* second transition state in the aqueous cleavage of the B-O bond of [BF(OH)2-OH]⁻ by HF, 3 further explicit waters, etchant at 1 mol/L, dissociative path; at this point: B-F forms: ωB97M-V/SMD//B3LYP-D4 intrinsic atomic orbital (IAO) charge on the B center 1.00 e, IAO partial charge of the leaving oxygen atom -0.81 e, B-F WBO (bond being formed) 0.18
* the intermediate in the aqueous cleavage of the B-O bond of [B(OH)2F-OSiH3]⁻ (a cluster model of borosilicate glass) by OH⁻, 3 further explicit waters, etchant at 1 mol/L, dissociative path; at this point: with the bond broken and nothing in its place: ωB97M-V/SMD//B3LYP-D4 (remark: continuum solvation is poor at so high a charge) intrinsic atomic orbital (IAO) charge on the B center 0.94 e, IAO partial charge of the leaving oxygen atom -1.05 e